Calculated properties

| Formula | Symmetry | Case | Theory | Remark | Result |
|---|---|---|---|---|---|
| AuAgF6 | P312 | neutral Ag interstitial, 24-atom cell | DD-PBE0 | - | computed width of the largest electronic gap close to E_F 0.409 eV; computed HOMO-LUMO energy gap ΔE_HL 0.000 eV; total magnetization of the cell 1 μB; maximum local spin moment 0.209 μB |
| rhombohedral Ca3Cu7MgZn | R3m | - | DFT-LDA | doubtful: it includes the strain energy of another functional's geometry | formation energy referenced to the R-3m phases of Ca3Cu7Zn2 and Ca3Cu7Mg2 -3.087 meV atom⁻¹ |
| monoclinic Ba2LaNbO6 | C2/m | P_{O} defect (5-fold site), 1/24 substitution | GGA-PBEsol | - | ΔE_sub 6.6 eV |
| AgBS2 | - | thin (001)-oriented layer, thickness: approx. 9 Å, indexing: ordered cell, substitution: Se for outermost S | TASK | - | conduction band minimum below the vacuum level 3.5 eV |
| rhombohedral Al2B5N7 | R3m | C_{N} defect (site 4 of 7), 3.57% C-doped | rSCAN | doubtful | total magnetization of the cell 0.000 μB; maximum local spin moment 0.000 μB |
| rhombohedral Ti6CSb | R-3 | Bi_{Sb} defect, 1/4 substitution | HSE06 hybrid DFT | - | DOS within ~0.4 eV of E_F 0.435 states/eV per atom |
| W2Mo3S9Se | - | neutral Se-on-S antisite (site 1 of 9) in a sheet, 30-atom cell, from the pure elements | optPBE-vdW | doubtful: it includes the strain energy of another functional's geometry | E_f 0.6 eV |
| monoclinic V3SnO8 | P2 | Va_{V}^× defect (site 2 of 3), 24 atoms per supercell, pure elements as reference | BLYP | doubtful: it includes the strain energy of another functional's geometry | E_f 5.5 eV |
| tetragonal BaIrRhP2 | I-4m2 | - | HSE12s | - | DOS within ~0.4 eV of E_F 0.392 states/eV per atom |
| tetragonal Mg4La5Ag | P4/mmm | In_{Ag} defect, 1/4 substitution | PET-OMat-S (machine-learned potential) | - | ΔE_sub -0.6 eV |
| ScPt2Sn | P63/mmc | neutral O interstitial, 32-atom cell | vdW-DF3-opt2 | - | DOS within ~0.4 eV of E_F 0.408 states/eV per atom |
| monoclinic WAs2 | C2/m | Mn_{W} defect, 1/12 substitution | GGA-PBEsol | - | DOS within ~0.4 eV of E_F 0.408 states/eV per atom; spin polarisation near the Fermi level -2.99 %; total magnetization of the cell 1.19 μB; maximum local spin moment 1.576 μB |
| hexagonal ordered SrZnGe0.5Sn0.5 | P-6m2 | (11-20) surface plane, slab thickness = 6.7 Å | DFT-LDA | doubtful: it includes the strain energy of another functional's geometry | γ_surf 1.0 J/m^2 |
| ilmenite-type CuVO3 | R-3 | Ir_{V} defect, 1/8 substitution | r2SCAN meta-GGA | - | unit-cell edge length a 4.938 Å; cell length c 14.11 Å; average distance from the dopant site to its 3 nearest neighbors 1.995 Å; relative change in mean atomic volume 0.718 % |
| ScMoNi6 | Pmm2 | Mn substituting for Mo, 1 in 4 | BEEF-vdW | - | DOS within ~0.4 eV of E_F 0.892 states/eV per atom; spin polarisation near the Fermi level -0.44 %; total magnetization of the cell 4.347 μB; maximum local spin moment 3.312 μB |
| monoclinic ordered RbCl0.8I0.2 | C2/m | (100) surface plane, slab thickness = 6.8 Å | GGA-PBEsol | - | ionisation energy 5.0 eV |